Computed values

Formula & Symmetry & Method & Remark & Formation energy referenced to the Fm-3m phases of Mn$_{3}$Ge and Mn$_{3}$Si [meV atom⁻¹] & Polycrystalline Poisson's ratio ν (Hill average) & Isotropic aggregate V$_{P}$ [km/s] & Transverse acoustic velocity v$_{T}$ in polycrystalline form [km/s] & Elastic Debye temperature θ$_{D}$ [K] \\
\hline
Mn12Si3Ge & Pm-3m & DFT (PBEsol) & doubtful & 2.564 & 0.301 & 6.792 & 3.627 & 543.5 \\